Ga2NP [R3m], +1% uniaxial strain along [1-100]; HISS; mean density of states in a window of roughly ±0.2 eV centred on EF: 0.016 states/eV per atom
Co₄AgNb [F4̄3m]; WC; mean density of states in a window of roughly ±0.2 eV centred on EF: 1.403 states/eV per atom; spin polarization near the Fermi level: -56.82 %; largest local spin magnetic moment μ_spin: 0.831 μB
GaAg₂Sc [P4/mmm], fixed ScPd₂Ga cell; optB88-vdW; mean density of states in a window of roughly ±0.2 eV centred on EF: 0.434 states/eV per atom; ⟨vF⟩: 5.494 10⁵ m/s
Ni₂Cu₃Ru [P3m1]; vdW-DF-cx; mean density of states in a window of roughly ±0.2 eV centred on EF: 1.223 states/eV per atom; spin polarization near the Fermi level: -43.73 %; largest local spin magnetic moment μ_spin: 0.518 μB
Zn₄HfY₃ [P4/mmm], fixed Sc₃HfZn₄ cell; GGA-PBEsol; mean density of states in a window of roughly ±0.2 eV centred on EF: 0.999 states/eV per atom
Ta2WN3 [Amm2]; LAK; mean density of states in a window of roughly ±0.2 eV centred on EF: 0.349 states/eV per atom
Ca2PtAuP2 [P-6m2]; DFT-LDA; mean density of states in a window of roughly ±0.2 eV centred on EF: 0.283 states/eV per atom
InPd₅ [P6̄m2]; GGA-PBEsol; mean density of states in a window of roughly ±0.2 eV centred on EF: 1.513 states/eV per atom; VRH shear modulus G: 35.67 GPa; Young's modulus (Voigt–Reuss–Hill average): 99.93 GPa; elastic constant C11: 190.7 GPa; elastic constant C12: 149.6 GPa; elastic constant C13: 140.7 GPa
Ga₄Ag₂Ca [I4/mmm]; r²SCAN; mean density of states in a window of roughly ±0.2 eV centred on EF: 0.424 states/eV per atom
molybdenum triboride [R3̄m], (0001) biaxial strain, ε = +0.8%; LDA (VWN); mean density of states in a window of roughly ±0.2 eV centred on EF: 0.118 states/eV per atom
B32 lithium aluminide; SOGGA; mean density of states in a window of roughly ±0.2 eV centred on EF: 0.204 states/eV per atom; ⟨vF⟩: 5.437 10⁵ m/s; intraband plasma frequency ωp (isotropic average): 3.127 eV; ρ0λ averaged over transport directions: 29.95 10⁻¹⁶ Ω m²
VHf₂Se₄Te₂ [P3m1], fixed Hf₂SnSe₄Te₂ cell; rVV10+SOC; mean density of states in a window of roughly ±0.2 eV centred on EF: 0.424 states/eV per atom; largest local spin magnetic moment μ_spin: 1.512 μB; maximum absolute m_orb over all atomic sites: 0.040 μB
NiYSi [P6̄m2]; GGA-PBEsol; mean density of states in a window of roughly ±0.2 eV centred on EF: 0.774 states/eV per atom; ⟨vF⟩: 4.151 10⁵ m/s; VRH shear modulus G: 46.97 GPa; Young's modulus (Voigt–Reuss–Hill average): 123.3 GPa; elastic constant C11: 209.5 GPa; elastic constant C12: 101.5 GPa
Ga₃BN₃As [P3m1]; AM05; mean density of states in a window of roughly ±0.2 eV centred on EF: 0.120 states/eV per atom
AlNb [Cmmm]; GGA-PBEsol; mean density of states in a window of roughly ±0.2 eV centred on EF: 0.457 states/eV per atom; ⟨vF⟩: 5.513 10⁵ m/s; VRH shear modulus G: 74.55 GPa; Young's modulus (Voigt–Reuss–Hill average): 192.7 GPa; ν (Hill average): 0.293; aggregate compressional wave velocity VP: 6.471 km/s
CuPd₂Fe [P4/mmm], [001] axis strained by +1.5%, remaining dimensions unchanged; r2SCAN+rVV10; mean density of states in a window of roughly ±0.2 eV centred on EF: 0.566 states/eV per atom; ⟨vF⟩: 5.153 10⁵ m/s; spin polarization near the Fermi level: -54.62 %; largest local spin magnetic moment μ_spin: 3.360 μB; E(ε) − E(0): 1.868 meV per atom; uniaxial tensile stress (negative in compression): 3.040 GPa
ZnAgCaSi₂ [I4̄m2], (001)-plane biaxial strain: +3%, cell clamped out of plane; r²SCAN; mean density of states in a window of roughly ±0.2 eV centred on EF: 0.204 states/eV per atom; E(ε) − E(0): 17.62 meV per atom; ⟨σ∥⟩ (tension positive): 4.758 GPa
Ge₂TeSe₄S₂ [C2], -3% [010] uniaxial strain; rVV10; mean density of states in a window of roughly ±0.2 eV centred on EF: 0.207 states/eV per atom; E(ε) − E(0): 4.722 meV per atom; uniaxial tensile stress (negative in compression): -2.131 GPa
IrZrGe [P6̄m2]; HISS+SOC; mean density of states in a window of roughly ±0.2 eV centred on EF: 0.528 states/eV per atom; ⟨vF⟩: 4.922 10⁵ m/s
Al₄Ni₃Ru [Im3̄m]; rMS-RPBEl; mean density of states in a window of roughly ±0.2 eV centred on EF: 0.470 states/eV per atom
ordered BaZn₀.₅Cd₀.₅ [P4/mmm], fixed Ba₂ZnIn cell; mBEEF; mean density of states in a window of roughly ±0.2 eV centred on EF: 0.785 states/eV per atom; ⟨vF⟩: 5.202 10⁵ m/s
CuScHf [I4mm]; PBEsol+SOC; mean density of states in a window of roughly ±0.2 eV centred on EF: 1.364 states/eV per atom; ⟨vF⟩: 2.147 10⁵ m/s
ordered W₀.₅Mo₀.₅Si₂ [P4/mmm]; DFT-LDA; mean density of states in a window of roughly ±0.2 eV centred on EF: 0.083 states/eV per atom